Compound  Space group  Case  Theory  Remark  Result
inward F diffusion step at the Ti$_5$Si$_3$(0001) surface terminated by Si and Ti  -  2.1 F atoms per nm², from the lowest-energy adsorption site to the lowest-energy subsurface site at depth ≤ 2.15 Å  r2SCAN+rVV10 on rescaled rev-vdW-DF2 geometries  not checked against measurements; the slab may have a lower magnetic state; not fully relaxed  E$_a$ (overall, without ZPE) 2.01 eV
glassy GeS$_2$  -  one triplet O2 molecule, bottleneck geometry for a single cell: centre to nearest atom of the empty glass 2.42 Å, shortest guest–glass separation O···S 2.94 Å  transition-state theory on r2SCAN+rVV10  not checked against measurements; a learned potential made the glass; the search can miss sites where the gas takes an electron or reacts; the top is approximate, as no saddle converged; uncertain by an order of magnitude or more; a real film may be far more permeable  log₁₀ gas permeability in mol·m/(m²·s·Pa), that cell, dilute limit, 25 °C -21.3; log₁₀ gas permeability in mol·m/(m²·s·Pa), that cell, dilute limit, 200 °C -18.8; log₁₀ gas permeability in mol·m/(m²·s·Pa), that cell, dilute limit, 400 °C -17.5
ScAl  Pm$\bar{3}$m  free-standing 0.72 nm thick (110) film, 3-layer slab  PBEsol on rescaled r2SCAN geometries  -  N(E$_F$) 1.14 states/(eV atom)
SiH(CH$_3$)$_3$ + H$_2$ → SiH$_2$(CH$_3$)$_2$ + CH$_4$ (gas-phase protonolysis)  -  -  PBE0-D3(BJ)//ωB97X-D3(BJ)  -  ΔH of reaction at 298 K -13.0 kJ mol⁻¹
4H-SiC  -  Ti$_{Si}$–Ga$_{Si}$ complex, 4H polytype, charge 0, spin 1/2, on the hexagonal site of Si and the quasi-cubic site of Si, about Cs symmetry, nucleus: Si with 4 C at 1.86 to 1.89 Å, 1.86 Å from the atom with the most spin, mean of 2 alike  DD-PBE0 on HSE06 geometries  probably depends on the cell's size; the isotropic part lacks core polarization  Si-29 contact hyperfine constant 9.37 MHz; anisotropic ²⁹Si hyperfine constant b (A∥ = a + 2b) 0.16 MHz
amorphous In-Zn oxide (In:Zn = 1:5)  -  O atom (bonded to 2 In and 2 Zn at 2.06 to 2.22 Å), defect-free, quenched sample 5  r2SCAN meta-GGA  such values missed their lab check; a learned potential made the glass  ¹⁷O QCC (C_Q) 3.75 MHz; asymmetry parameter of the nuclear quadrupole interaction 0.43
(Ca, Ta) co-doped monoclinic Hf$_{0.5}$Zr$_{0.5}$O$_2$ (P21/c) with 3.12% Ca and 6.25% Ta on the cation sites  -  fully relaxed, single Zr$_{15}$Hf$_{14}$Ta$_2$CaO$_{64}$ SQS  DFT (PBEsol)  not checked against measurements  direction-averaged optical permittivity 5.16
monoclinic ZrO$_2$  P2$_1$/c  H$_{i}$–Nb$_{Zr}$ complex, charge -1, spin 1/2, about C1 symmetry, nucleus: O with 3 Zr at 2.13 to 2.23 Å and 1 Nb at 2.24 Å, 2.24 Å from the atom with the most spin  r2SCAN on HSE06 geometries  -  ¹⁷O nuclear quadrupole coupling e²Qq/h -1.29 MHz; N↑ − N↓ in the atom's Voronoi cell 0.026 electrons